r²SCAN gives cubic Ca-Y-Ir compound CaYIr₄ [F4̄3m] a formation energy from the elements of -0.71 eV per atom.

r2SCAN, from the optical spectrum predicts that NaPt3B2 [P6/mmm] has an intraband plasma frequency of 5.60 eV.